DFT results

PBEsol gives WMn2 [#12] (remark: without LO-TO splitting) a highest phonon wavenumber at q = 0 (without LO–TO splitting) of 282 cm-1.
HSE06 gives Ga2SrO4 [#62] (using the SrAl2O4 cell parameters) (remark: without LO-TO splitting) a highest phonon wavenumber at q = 0 (without LO–TO splitting) of 706 cm-1.
BLYP+U gives Be3ZnS3Se [P3m1] (remark: without LO-TO splitting) a highest phonon wavenumber at q = 0 (without LO–TO splitting) of 591 cm-1.
HSE12 predicts that AuNi2 [#139] (remark: doubtful: it relaxed to a cell whose proportions differ from the given one's by over 8%; without LO-TO splitting) has a highest phonon wavenumber at q = 0 (without LO–TO splitting) of 225 cm-1.
LDA gives PbSe2 [#205] (biaxially strained by +2.4% in the (111) plane) (remark: without LO-TO splitting) a highest phonon wavenumber at q = 0 (without LO–TO splitting) of 260 cm-1.
PBEsol predicts that AlCuBaSi2 [#119] (uniaxial strain ε = +0.8% along [001]) (remark: without LO-TO splitting) has a highest phonon wavenumber at q = 0 (without LO–TO splitting) of 353 cm-1.
PBEsol gives Cd2Hg2SeTe3 [#42] (remark: without LO-TO splitting) a highest phonon wavenumber at q = 0 (without LO–TO splitting) of 175 cm-1.
PBEsol gives Bi2N [#141] (remark: without LO-TO splitting) a highest phonon wavenumber at q = 0 (without LO–TO splitting) of 141 cm-1.
PET-MAD-S 1.6 (machine-learned potential) gives InAuRa2O4 [#123] (biaxially strained by +1.5% in the (110) plane) (remark: without LO-TO splitting) a highest phonon wavenumber at q = 0 (without LO–TO splitting) of 569 cm-1.
PBEsol+D3(BJ) predicts that CdRbSb [#194] (remark: doubtful: it relaxed to a cell whose proportions differ from the given one's by over 8%; without LO-TO splitting) has a highest phonon wavenumber at q = 0 (without LO–TO splitting) of 182 cm-1.
PBEsol gives Mg2ZnS3 [Cc] (remark: without LO-TO splitting) a highest phonon wavenumber at q = 0 (without LO–TO splitting) of 352 cm-1.
PBEsol gives RhLaLiSb [#216] (remark: without LO-TO splitting) a highest phonon wavenumber at q = 0 (without LO–TO splitting) of 301 cm-1.
HSE06 predicts that HfV2SiC4 [P3m1] (on the lattice of HfCr2SiC4) (remark: without LO-TO splitting) has a highest phonon wavenumber at q = 0 (without LO–TO splitting) of 782 cm-1.
PBEsol gives Ir5W [#65] (remark: without LO-TO splitting) a highest phonon wavenumber at q = 0 (without LO–TO splitting) of 213 cm-1.
PBEsol gives Cd2Fe [#63] (using the FeZn2 cell parameters) (remark: without LO-TO splitting) a highest phonon wavenumber at q = 0 (without LO–TO splitting) of 346 cm-1.
Experiment gives VO2 (low-temperature phase, P21/c) at ambient pressure a highest zone-centre phonon of 710 cm⁻¹ (infrared-active, E perpendicular to a_m, infrared spectroscopy). PBEsol predicts that tetragonal rutile VO2 (at a pressure of 4.5 GPa) (remark: without LO-TO splitting) has a highest phonon wavenumber at q = 0 (without LO–TO splitting) of 720 cm-1.
optB88-vdW predicts that TaZrN2 [#164] (remark: without LO-TO splitting) has a highest phonon wavenumber at q = 0 (without LO–TO splitting) of 482 cm-1.
PBEsol predicts that In2TaTi3 [#164] (remark: without LO-TO splitting) has a highest phonon wavenumber at q = 0 (without LO–TO splitting) of 267 cm-1.
PBEsol predicts that Ga5InN6 [#156] (remark: without LO-TO splitting) has a highest phonon wavenumber at q = 0 (without LO–TO splitting) of 721 cm-1.
r2SCAN predicts that CdSrNBr [#166] (remark: without LO-TO splitting) has a highest phonon wavenumber at q = 0 (without LO–TO splitting) of 428 cm-1.
PET-OMAD-S (machine-learned potential) gives MgLaSi [#109] (remark: without LO-TO splitting) a highest phonon wavenumber at q = 0 (without LO–TO splitting) of 385 cm-1.
r2SCAN predicts that HgSbOSe [#5] (remark: without LO-TO splitting) has a highest phonon wavenumber at q = 0 (without LO–TO splitting) of 543 cm-1.
PBEsol predicts that BaPdTe2O6 [C2/c] (remark: without LO-TO splitting) has a highest phonon wavenumber at q = 0 (without LO–TO splitting) of 767 cm-1.
HSE06 gives AlPt2Ti3 [#123] (remark: without LO-TO splitting) a highest phonon wavenumber at q = 0 (without LO–TO splitting) of 325 cm-1.
PBEsol predicts that Hf2GeN4 [#122] (uniaxial strain ε = +1.2% along [001]) (remark: without LO-TO splitting) has a highest phonon wavenumber at q = 0 (without LO–TO splitting) of 773 cm-1.
PET-OMat-S (machine-learned potential) predicts that Ga3In2P4As [#160] (remark: without LO-TO splitting) has a highest phonon wavenumber at q = 0 (without LO–TO splitting) of 351 cm-1.
PET-OMat-S (machine-learned potential) gives Ga3In3Y2Sb8 [#156] (remark: without LO-TO splitting) a highest phonon wavenumber at q = 0 (without LO–TO splitting) of 198 cm-1.
PET-OMat-S (machine-learned potential) gives CaYCuZn [F-43m] (remark: without LO-TO splitting) a highest phonon wavenumber at q = 0 (without LO–TO splitting) of 196 cm-1.
r2SCAN gives MgHg2Zn3Te6 [P3m1] (-2.4% uniaxial strain along [0001]) (remark: without LO-TO splitting) a highest phonon wavenumber at q = 0 (without LO–TO splitting) of 280 cm-1.
PET-OMAD-S (machine-learned potential) gives Mo3ZrC2N2 [#47] (remark: without LO-TO splitting) a highest phonon wavenumber at q = 0 (without LO–TO splitting) of 657 cm-1.
r2SCAN gives Pb3Pt4Ti4Si [#38] (remark: without LO-TO splitting) a highest phonon wavenumber at q = 0 (without LO–TO splitting) of 325 cm-1.
GFN1-xTB (tight binding) predicts that In3BP4 [#38] (remark: without LO-TO splitting) has a highest phonon wavenumber at q = 0 (without LO–TO splitting) of 512 cm-1.